Calculated properties

| Formula | Space group | Case | Theory | Remark | Log10 of the equilibrium pairing constant (the pairs' concentration over the product of the lone atoms', all per host atom, in dilute solution at 100 °C) | Log10 of the equilibrium pairing constant (the pairs' concentration over the product of the lone atoms', all per host atom, in dilute solution at 400 °C) |
|---|---|---|---|---|---|---|
| CuAl2 | I4/mcm | W-O pair (W on Al's site and interstitial O), θ phase structure, 96-site supercell | PBEsol on rescaled r2SCAN geometries | not checked against measurements; the interaction reaches far, so further shells and periodic images may matter; only an order of magnitude, with no vibrational entropy | 3.0 | 2.0 |
| NiSi | Pnma | Pt-N pair (Pt on Ni's site and N off-centre on a vacant Ni site), MnP type structure, 96-site supercell | RPBE on rescaled r2SCAN geometries | not checked against measurements; may include binding to the vacancy beside N; only an order of magnitude, with no vibrational entropy | 4.5 | 2.7 |